DFT results

Hf3ScGe4Sb4 in Amm2, no. 38 | SOGGA (remark: doubtful: it includes the strain energy of another functional's geometry) | energy relative to the ordered I4mm structure: 1.662 meV per atom
Sr3MnFeO7 in Cmmm | hybrid DFT (HSE06) (remark: doubtful: it includes the strain energy of another functional's geometry) | energy relative to the ordered I4mm structure: -1.806 meV per atom
BaSrMgS2I2 in Cmcm, no. 63 | DFT-PBEsol | energy relative to the ordered I4mm structure: 1.507 meV per atom
IrCo5Ni in Cmcm, no. 63 | DFT (r2SCAN) (remark: doubtful) | energy relative to the ordered I4mm structure: -26.16 meV per atom
MgCo2AsP in Cm, no. 8 | DFT (LDA) (remark: doubtful: it includes the strain energy of another functional's geometry) | energy relative to the ordered I4mm structure: -7.423 meV per atom
VWMoPd in P4mm, no. 99, 43% unlike-species pairs, P4mm ordering | HISS (remark: doubtful: it includes the strain energy of another functional's geometry) | energy relative to the ordered I4mm structure: -47.65 meV per atom
SrCo2GeP in Cm | N12 (remark: doubtful: it includes the strain energy of another functional's geometry) | energy relative to the ordered I4mm structure: -8.832 meV per atom
Rb2I3BrF2 in Amm2, no. 38, 0% unlike-species pairs, Amm2 ordering | SOGGA (remark: doubtful: it includes the strain energy of another functional's geometry) | energy relative to the ordered I4mm structure: 21.76 meV per atom